We ran ωB97M-V/SMD//B3LYP-D4 with no outer waters on the aqueous conversion of [Sn(C2H3N3)2(H2O)3]²⁺ (roughly square pyramidal, singlet, ligand bound by 2 ring N, protonated at ring N ×2) to [Sn(C2H3N3)2(H2O)2]²⁺ (seesaw, singlet, ligand bound by 2 ring N, protonated at ring N ×2) (balanced by liquid water; ligand, in any protonation state: 1,2,4-triazole) (remark: not checked against measurements) and found that its standard Gibbs energy change at 25 °C is -7.9 kJ/mol.
When the aqueous conversion of [Sr(SO4)(OH)(H2O)5]⁻ (capped trigonal prismatic, singlet, ligand bound by 1 sulfuryl O) to [Sr(SO4)(OH)(H2O)4]⁻ (capped trigonal prismatic, singlet, ligand bound by 2 sulfuryl O) (balanced by liquid water; ligand, in any protonation state: sulfate) is calculated with r2SCAN-D4/SMD//B3LYP-D4 with no outer waters (remark: not checked against measurements), the standard Gibbs energy change at 25 °C is 0.4 kJ/mol.
When the aqueous conversion of [Cd(C3H3O4)(H2O)5]⁺ (octahedral, singlet, ligand bound by 1 carboxyl O, protonated at carboxyl O) to [Cd(C3H3O4)(H2O)4]⁺ (octahedral, singlet, ligand bound by 2 carboxyl O, protonated at carboxyl O) (balanced by liquid water; ligand, in any protonation state: malonate) is calculated with LC-ωPBE-D3(BJ)/SMD//B3LYP-D4 with no outer waters (remark: not checked against measurements), the standard Gibbs energy change at 25 °C is 9.4 kJ/mol.
We ran r2SCAN-D4/SMD//B3LYP-D4 with no outer waters on the aqueous conversion of [TaO(C2H4NO2)2(OH)2]⁻ (pentagonal bipyramidal, singlet, ligand bound by 2 amine N and 2 carboxyl O) to [TaO(C2H4NO2)(C2H5NO2)(OH)3]⁻ (octahedral, singlet, ligand bound by 2 carboxyl O, protonated at amine N) (balanced by liquid water; ligand, in any protonation state: glycinate) (remark: not checked against measurements) and found that its standard Gibbs energy change at 25 °C is 10.2 kJ/mol.
When the aqueous conversion of [TaO(C5H7O2)2(OH)] (distorted octahedral, singlet, ligand bound by 4 carbonyl O) to [Ta(C5H7O2)2(OH)3] (capped octahedral, singlet, ligand bound by 4 carbonyl O) (balanced by liquid water; ligand, in any protonation state: acetylacetonate) is calculated with ωB97M-V/SMD//B3LYP-D4 with no outer waters (remark: not checked against measurements), the standard Gibbs energy change at 25 °C is 22.2 kJ/mol.
We ran ωB97M-V/SMD//B3LYP-D4 with no outer waters on the aqueous conversion of [Pb(C2H7NO)2(H2O)]²⁺ (roughly square pyramidal, singlet, ligand bound by 2 alcohol OH and 2 amine N, protonated at coordinated alcohol O ×2) to [Pb(C2H7NO)2]²⁺ (seesaw, singlet, ligand bound by 2 alcohol OH and 2 amine N, protonated at coordinated alcohol O ×2) (balanced by liquid water; ligand, in any protonation state: ethanolamine) (remark: not checked against measurements) and found that its standard Gibbs energy change at 25 °C is -4.2 kJ/mol.
When the aqueous conversion of [Te(C4H3O6)(OH)4]⁻ (octahedral, singlet, ligand bound by 2 alcohol O, protonated at carboxyl O) to [Te(C4H3O6)(OH)4]⁻ (octahedral, singlet, ligand bound by 1 alcohol O and 1 carboxyl O, protonated at alcohol O) (ligand, in any protonation state: L-tartrate) is calculated with r2SCAN-D4/SMD//B3LYP-D4 with no outer waters (remark: not checked against measurements), the standard Gibbs energy change at 25 °C is 3.1 kJ/mol.
We ran PBE0-D3(BJ)/SMD//B3LYP-D4 with no outer waters on the aqueous conversion of [Mn(C2H8N2)2(H2O)2]²⁺ (octahedral, sextet, ligand bound by 4 amine N) to [Mn(C2H8N2)2(H2O)]²⁺ (trigonal bipyramidal, sextet, ligand bound by 4 amine N) (balanced by liquid water; ligand, in any protonation state: ethylenediamine) (remark: not checked against measurements) and found that its standard Gibbs energy change at 25 °C is 5.6 kJ/mol.
When the aqueous conversion of [Ba(C2O4)(OH)(H2O)6]⁻ (distorted dodecahedral, singlet, ligand bound by 1 carboxyl O) to [Ba(C2O4)(OH)(H2O)4]⁻ (capped trigonal prismatic, singlet, ligand bound by 2 carboxyl O) (balanced by liquid water; ligand, in any protonation state: oxalate) is calculated with LC-ωPBE-D3(BJ)/SMD//B3LYP-D4 with no outer waters (remark: not checked against measurements), the standard Gibbs energy change at 25 °C is -18.2 kJ/mol.
When the aqueous conversion of [Ga(C5H10NO2S)(H2O)4]²⁺ (octahedral, singlet, ligand bound by 1 amine N and 1 carboxyl O) to [Ga(C5H11NO2S)(OH)(H2O)4]²⁺ (octahedral, singlet, ligand bound by 1 carboxyl O, protonated at amine N) (balanced by liquid water; ligand, in any protonation state: L-methioninate) is calculated with r2SCAN-D4/SMD//B3LYP-D4 with no outer waters (remark: not checked against measurements), the standard Gibbs energy change at 25 °C is 6.3 kJ/mol.
When the aqueous conversion of [Sn(C2H8N2)(C2H9N2)(OH)]²⁺ (distorted seesaw, singlet, ligand bound by 3 amine N, protonated at amine N) to [Sn(C2H8N2)2]²⁺ (seesaw, singlet, ligand bound by 4 amine N) (balanced by liquid water; ligand, in any protonation state: ethylenediamine) is calculated with ωB97M-V/SMD//B3LYP-D4 with no outer waters (remark: not checked against measurements), the standard Gibbs energy change at 25 °C is -18.9 kJ/mol.
When the aqueous conversion of [Hg(C2O4)2(H2O)2]²⁻ (distorted square pyramidal, singlet, ligand bound by 3 carboxyl O) to [Hg(C2O4)2]²⁻ (tetrahedral, singlet, ligand bound by 4 carboxyl O) (balanced by liquid water; ligand, in any protonation state: oxalate) is calculated with r2SCAN-D4/SMD//B3LYP-D4 with no outer waters (remark: not checked against measurements), the standard Gibbs energy change at 25 °C is -7.5 kJ/mol.
We ran ωB97M-V/SMD//B3LYP-D4 with 12 explicit outer waters and a learned potential's vibrations on the aqueous conversion of [TiO(C2H3O2)2(OH)2]²⁻ (octahedral, singlet, ligand bound by 3 carboxyl O) to [TiO(C2H3O2)2(OH)2(H2O)]²⁻ (octahedral, singlet, ligand bound by 2 carboxyl O) (balanced by liquid water; ligand, in any protonation state: acetate) (remark: not checked against measurements; unsure by about 10 kJ/mol) and found that its standard Gibbs energy change at 25 °C is 7.0 kJ/mol.
We ran r2SCAN-D4/SMD//B3LYP-D4 with no outer waters on the aqueous conversion of [Pb(HSO4)(H2O)5]⁺ (roughly octahedral, singlet, ligand bound by 1 sulfuryl O, protonated at sulfuryl O) to [Pb(HSO4)(H2O)4]⁺ (square pyramidal, singlet, ligand bound by 1 sulfuryl O, protonated at sulfuryl O) (balanced by liquid water; ligand, in any protonation state: sulfate) (remark: not checked against measurements) and found that its standard Gibbs energy change at 25 °C is -11.4 kJ/mol.
When the aqueous conversion of [MoO2(C2HO4)2(H2O)] (distorted octahedral, singlet, ligand bound by 3 carboxyl O, protonated at carboxyl O ×2) to [MoO2(C2HO4)2(H2O)2] (octahedral, singlet, ligand bound by 2 carboxyl O, protonated at carboxyl O ×2) (balanced by liquid water; ligand, in any protonation state: oxalate) is calculated with ωB97M-V/SMD//B3LYP-D4 with no outer waters (remark: not checked against measurements), the standard Gibbs energy change at 25 °C is 15.0 kJ/mol.
When the aqueous conversion of [Mn(CH2N5)2(H2O)4] (octahedral, sextet, ligand bound by 2 ring N) to [Mn(CH2N5)2(H2O)3] (trigonal bipyramidal, sextet, ligand bound by 2 ring N) (balanced by liquid water; ligand, in any protonation state: 5-aminotetrazolate) is calculated with LC-ωPBE-D3(BJ)/SMD//B3LYP-D4 with no outer waters (remark: not checked against measurements), the standard Gibbs energy change at 25 °C is 13.2 kJ/mol.
We ran PBE0-D3(BJ)/SMD//B3LYP-D4 with no outer waters on the aqueous conversion of [Zr(C7H4O3)(H2O)6]²⁺ (square antiprismatic, singlet, ligand bound by 1 carboxyl O and 1 phenolic O) to [Zr(C7H5O3)(OH)(H2O)4]²⁺ (pentagonal bipyramidal, singlet, ligand bound by 1 carboxyl O and 1 phenolic O, protonated at carboxyl O) (balanced by liquid water; ligand, in any protonation state: salicylate) (remark: not checked against measurements) and found that its standard Gibbs energy change at 25 °C is -10.8 kJ/mol.
We ran ωB97M-V/SMD//B3LYP-D4 with 12 explicit outer waters and a learned potential's vibrations on the aqueous conversion of [Zr(C6H5O3)(OH)(H2O)4]²⁺ (pentagonal bipyramidal, singlet, ligand bound by 1 carbonyl O and 1 phenolic O) to [Zr(C6H5O3)(OH)(H2O)5]²⁺ (dodecahedral, singlet, ligand bound by 1 carbonyl O and 1 phenolic O) (balanced by liquid water; ligand, in any protonation state: maltolate) (remark: not checked against measurements; unsure by about 10 kJ/mol) and found that its standard Gibbs energy change at 25 °C is 13.0 kJ/mol.
We ran LC-ωPBE-D3(BJ)/SMD//B3LYP-D4 with no outer waters on the aqueous conversion of [MoO(SO4)(OH)(H2O)3] (distorted octahedral, doublet, ligand bound by 1 sulfuryl O) to [MoO(SO4)(OH)(H2O)2] (octahedral, doublet, ligand bound by 2 sulfuryl O) (balanced by liquid water; ligand, in any protonation state: sulfate) (remark: not checked against measurements) and found that its standard Gibbs energy change at 25 °C is 6.0 kJ/mol.
When the aqueous conversion of [Ba(C6H4O2)(H2O)6] (distorted dodecahedral, singlet, ligand bound by 2 phenolic O) to [Ba(C6H4O2)(H2O)5] (capped trigonal prismatic, singlet, ligand bound by 2 phenolic O) (balanced by liquid water; ligand, in any protonation state: catecholate) is calculated with r2SCAN-D4/SMD//B3LYP-D4 with no outer waters (remark: not checked against measurements), the standard Gibbs energy change at 25 °C is -0.7 kJ/mol.
We ran PBE0-D3(BJ)/SMD//B3LYP-D4 with no outer waters on the aqueous conversion of [Cu(C4H4O4)(H2O)]⁻ (distorted T-shaped, singlet, ligand bound by 2 carboxyl O) to [Cu(C4H4O4)(H2O)2]⁻ (T-shaped, singlet, ligand bound by 1 carboxyl O) (balanced by liquid water; ligand, in any protonation state: succinate) (remark: not checked against measurements) and found that its standard Gibbs energy change at 25 °C is 14.4 kJ/mol.
When the aqueous conversion of [Ru(C6H4O2)2(OH)(H2O)]²⁻ (octahedral, doublet, ligand bound by 4 phenolic O) to [Ru(C6H4O2)2(OH)(H2O)2]²⁻ (octahedral, doublet, ligand bound by 3 phenolic O) (balanced by liquid water; ligand, in any protonation state: catecholate) is calculated with ωB97M-V/SMD//B3LYP-D4 with no outer waters (remark: not checked against measurements), the standard Gibbs energy change at 25 °C is 36.8 kJ/mol.
We ran LC-ωPBE-D3(BJ)/SMD//B3LYP-D4 with no outer waters on the aqueous conversion of [Bi(C2H5O7P2)(H2O)4] (roughly pentagonal bipyramidal, singlet, ligand bound by 1 alcohol O and 2 phosphoryl O, protonated at phosphoryl O ×2) to [Bi(C2H5O7P2)(H2O)3] (square pyramidal, singlet, ligand bound by 2 phosphoryl O, protonated at alcohol O and phosphoryl O) (balanced by liquid water; ligand, in any protonation state: 1-hydroxyethane-1,1-diphosphonate) (remark: not checked against measurements) and found that its standard Gibbs energy change at 25 °C is 3.1 kJ/mol.
We ran ωB97M-V/SMD//B3LYP-D4 with 12 explicit outer waters and a learned potential's vibrations on the aqueous conversion of [VO(C2H6O7P2)(H2O)3] (octahedral, doublet, ligand bound by 2 phosphoryl O, protonated at alcohol O and phosphoryl O ×2) to [VO(C2H6O7P2)(H2O)2] (octahedral, doublet, ligand bound by 1 alcohol OH and 2 phosphoryl O, protonated at coordinated alcohol O and phosphoryl O ×2) (balanced by liquid water; ligand, in any protonation state: 1-hydroxyethane-1,1-diphosphonate) (remark: not checked against measurements; unsure by about 10 kJ/mol) and found that its standard Gibbs energy change at 25 °C is 2.0 kJ/mol.